First-principles data

1. ZnTe (space group F-43m), intrinsic stacking fault on (111): LDA on r²SCAN geometries electron potential-energy step across the fault, towards the cation face -0.029 eV
2. cubic SiC (space group F$\bar{4}$3m), ISF lying in the (111) plane, in-plane biaxial strain of −2% (negative = compressive): LDA on r²SCAN geometries electron potential-energy step across the fault, towards the cation face 0.206 eV
3. AlN (space group P63mc), I1 stacking fault on (0001), under 3% tensile strain along the plane's normal, counting the work against that constant stress: LDA on r²SCAN geometries electron potential-energy step across the fault, towards the cation face -0.202 eV
4. GaAs (space group F-43m), coherent twin boundary on (111), a rotation twin, under 3% compressive strain along the plane's normal, counting the work against that constant stress: PBEsol on r²SCAN geometries electron potential-energy step across the fault, towards the cation face 0.001 eV
5. hexagonal ZnS (space group P6$_{3}$mc), (0001) intrinsic stacking fault with ...ABABCACA... stacking: HSE06 on r²SCAN geometries electron potential-energy step across the fault, towards the cation face -0.028 eV
6. hexagonal ZnO (space group P6$_{3}$mc), growth-type intrinsic stacking fault (I1) on (0001), in-plane biaxial strain of −2% (negative = compressive): PBEsol on r²SCAN geometries electron potential-energy step across the fault, towards the cation face -0.048 eV
7. GaP (space group F-43m), twin lamella three spacings thick on (111), both faces together: HSE06 on r²SCAN geometries electron potential-energy step across the fault, towards the cation face -0.001 eV
8. hexagonal InN (space group P6$_{3}$mc), (0001) intrinsic stacking fault with ...ABABCACA... stacking, 2% in-plane biaxial tension (strain): LDA on r²SCAN geometries electron potential-energy step across the fault, towards the cation face -0.238 eV
9. hexagonal BeO (space group P6$_{3}$mc), growth-type intrinsic stacking fault (I1) on (0001), normal strain of +3% across the plane (positive = tensile), σ$_{⊥}$ held at the resulting value and its work included: LDA on r²SCAN geometries electron potential-energy step across the fault, towards the cation face -0.096 eV
10. cubic CdSe (space group F$\bar{4}$3m), (111) ESF: PBEsol on r²SCAN geometries electron potential-energy step across the fault, towards the cation face 0.045 eV
11. cubic GaN (space group F$\bar{4}$3m), coherent (111) twin boundary, rotation-type twin: PBEsol on r²SCAN geometries electron potential-energy step across the fault, towards the cation face 0.081 eV
12. CdS (space group P63mc), I1 stacking fault on (0001), under 2% tensile biaxial strain in the plane: PBEsol on r²SCAN geometries electron potential-energy step across the fault, towards the cation face -0.056 eV
13. cubic CdTe (space group F$\bar{4}$3m), embedded four-layer slab with hexagonal stacking on (111), two-interface total: PBEsol on r²SCAN geometries electron potential-energy step across the fault, towards the cation face 0.017 eV
14. cubic BP (space group F$\bar{4}$3m), coherent (111) twin boundary, rotation-type twin: HSE06 on r²SCAN geometries electron potential-energy step across the fault, towards the cation face -0.049 eV
15. cubic InP (space group F$\bar{4}$3m), ISF lying in the (111) plane, in-plane biaxial strain of −2% (negative = compressive): HSE06 on r²SCAN geometries electron potential-energy step across the fault, towards the cation face 0.021 eV
16. cubic ZnSe (space group F$\bar{4}$3m), ISF lying in the (111) plane, 2% in-plane biaxial tension (strain): LDA on r²SCAN geometries electron potential-energy step across the fault, towards the cation face 0.019 eV
17. cubic GaSb (space group F$\bar{4}$3m), ISF lying in the (111) plane, normal strain of +3% across the plane (positive = tensile), σ$_{⊥}$ held at the resulting value and its work included: PBEsol on r²SCAN geometries electron potential-energy step across the fault, towards the cation face -0.022 eV
18. cubic AlSb (space group F$\bar{4}$3m), ISF lying in the (111) plane, normal strain of +3% across the plane (positive = tensile), σ$_{⊥}$ held at the resulting value and its work included: LDA on r²SCAN geometries electron potential-energy step across the fault, towards the cation face 0.003 eV
19. cubic BN (space group F$\bar{4}$3m), twinned slab bounded by two (111) twin boundaries three interplanar spacings apart, two-interface total: PBEsol on r²SCAN geometries electron potential-energy step across the fault, towards the cation face 0.080 eV
20. BAs (space group F-43m), inclusion of four hexagonally stacked layers on (111), both faces together: LDA on r²SCAN geometries electron potential-energy step across the fault, towards the cation face -0.128 eV